Calculated properties

[r2SCAN] Ge on the Al site at the (112)[1-10] symmetric tilt grain boundary in θ-CuAl₂, Al substitutional site, 3.5 Å off the boundary plane, 1 solute/0.83 nm² (remark: not checked against measurements): segregation energy from a substitutional site in bulk CuAl2 (negative if bound) = 0.04 eV